- HgRb₂GeSe₄ (I4̄2m, tetragonal), (100) in-plane biaxial strain of -1.5%: r²SCAN min. optical phonon freq. at Γ (imag. as negative) 32.26 cm⁻¹, orientationally averaged electronic relative permittivity εr,∞ 5.329, n_avg (long-wavelength limit, mean over directions) 2.308
- LiZrRhSn (F-43m): PET-MAD-S 1.6 (machine-learned potential) min. optical phonon freq. at Γ (imag. as negative) 153.9 cm⁻¹, average lattice thermal conductivity at 300 K 6.285 W/m-K, mean phonon thermal conductivity κph at 300 K, excluding phonon-isotope scattering 6.471 W/m-K